First-principles data

[PET-OMat-S (machine-learned potential)] ordered Sr₀.₅Ca₀.₅RuO₃ in Fm3̄m: lowest optical phonon at the zone centre (negative if imaginary) = -233.8 cm⁻¹